First-principles data

CN₃Y₈ [R3̄m, rhombohedral] / r2SCAN+rVV10 / formation energy -1.07 eV per atom
ZrS₂/PtTeSe heterobilayer / r2SCAN+rVV10 / binding energy 14.5 meV/Å² / spacing 3.32 Å / interface dipole 0.0632 eV